Calculated properties

amorphous IrAl (melt-quenched) was studied in LDA on PBEsol geometries (remark: a learned potential made the glass), where its electronic density of states at the Fermi energy equals 0.45 states/(eV atom) and its energy above the Pm-3m crystal equals 0.397 eV/atom.

A freestanding (001) thin film (t = 0.56 nm) of nickel monosilicide (NiSi) (space group Pnma) (8 atomic layers, both faces Si-terminated and cut 0.59 Å above the next Ni layer) was studied in r²SCAN (remark: a slightly lower magnetic state may exist), where its N(E$_F$) equals 0.605 states/(eV atom).

A freestanding (111) thin film (t = 0.88 nm) of elemental rhodium (Rh) (space group Fm$\bar{3}$m) (4 atomic layers) was studied in PBEsol on rescaled r2SCAN geometries, where its N(E$_F$) equals 1.61 states/(eV atom).

A freestanding (110) thin film (t = 0.61 nm) of nickel monoaluminide (NiAl) (space group Pm$\bar{3}$m) (3 atomic layers, with 8.6 O atoms/nm² adsorbed in an ordered layer on the top face) was studied in r²SCAN, where its DOS(E$_F$) normalised by the number of atoms in the conductor equals 0.443 states/(eV atom).

A free-standing 0.77 nm thick (100) film of Ir (space group Fm-3m) (4 atomic layers, with 6.7 H atoms/nm² adsorbed in an ordered layer on the top face) was studied in RPBE on rescaled r2SCAN geometries, where its DOS(E$_F$) normalised by the number of atoms in the conductor equals 1.35 states/(eV atom).

Within r²SCAN, an unsupported nanowire of diameter 0.8 nm with its axis along [100], made of scandium trialuminide (Al$_3$Sc) (space group Pm$\bar{3}$m) (12 atoms per repeat, as Al9Sc3) (remark: another spin state competes) is found to have a N(E$_F$) of 0.704 states/(eV atom).

Within GGA-PBEsol, randomly distributed B_Si substitutional defects in titanium disilicide (TiSi$_2$) (space group Fddd) (2.9 per 100 lattice sites, or 4% of the Si sites) is found to have a N(E$_F$) of 0.40 states/(eV atom).

Within GGA-PBEsol, randomly distributed Al_Ru substitutional defects in ruthenium monoaluminide (RuAl) (space group Pm$\bar{3}$m) (11.8 per 100 lattice sites, or 24% of the Ru sites) is found to have a N(E$_F$) of 0.33 states/(eV atom).

A freestanding (111) thin film (t = 1.86 nm) of copper (Cu) (space group Fm$\bar{3}$m) (9 atomic layers) was studied in PBEsol on rescaled r2SCAN geometries, where its N(E$_F$) equals 0.308 states/(eV atom).

An unsupported nanowire of diameter 1.7 nm with its axis along [100], made of wolfram (W) (space group Im$\bar{3}$m) (45 atoms per repeat) was studied in RPBE on rescaled r2SCAN geometries, where its N(E$_F$) equals 0.813 states/(eV atom).

A freestanding (110) thin film (t = 0.68 nm) of moly disilicide (MoSi$_2$) (space group I4/mmm) (3 atomic layers) was studied in PBEsol on rescaled r2SCAN geometries, where its N(E$_F$) equals 0.513 states/(eV atom).

A freestanding (111) thin film (t = 1.12 nm) of cobalt disilicide (CoSi$_2$) (space group Fm$\bar{3}$m) (11 atomic layers, both faces Si-terminated and cut 1.53 Å above the next Si layer) was studied in PBEsol on rescaled r2SCAN geometries, where its N(E$_F$) equals 0.447 states/(eV atom).